Crystal & Space group & Functional & Volume per atom [Å3/atom] \\
\hline
ScNi3B2 & P6/mmm & PET-OMat-S (machine-learned potential) & 10 \\